Calculated properties

[HSE] Y3Zn2Ga (space group P-3m1) (remark: without LO-TO splitting): highest phonon wavenumber at q = 0 (without LO–TO splitting) = 170 1/cm
[EAM (force field)] TiAl7 (space group No. 225) (remark: without LO-TO splitting): highest phonon wavenumber at q = 0 (without LO–TO splitting) = 397 1/cm
[PET-OMat-S (machine-learned potential)] CaCo7O12 (space group No. 204) (remark: not the ground state; without LO-TO splitting): highest phonon wavenumber at q = 0 (without LO–TO splitting) = 658 1/cm
[SevenNet-l3i5 (machine-learned potential)] HfRu2TiN2 (space group No. 6) (remark: without LO-TO splitting): highest phonon wavenumber at q = 0 (without LO–TO splitting) = 518 1/cm
[SevenNet-0 (machine-learned potential)] SmMn2Ga2 (space group No. 139) (remark: not the ground state; without LO-TO splitting): highest phonon wavenumber at q = 0 (without LO–TO splitting) = 225 1/cm
[PBEsol+D3(BJ)] CsRbH2 (space group P4/mmm) (remark: without LO-TO splitting): highest phonon wavenumber at q = 0 (without LO–TO splitting) = 761 1/cm
[PET-MAD-S 1.6 (machine-learned potential)] SrTa2As2O11 (space group Cm) (remark: without LO-TO splitting): highest phonon wavenumber at q = 0 (without LO–TO splitting) = 1010 1/cm
[r²SCAN+D3(BJ)] C16H10O4S10 (space group No. 2), P = 1 GPa (remark: without LO-TO splitting): highest phonon wavenumber at q = 0 (without LO–TO splitting) = 3196 1/cm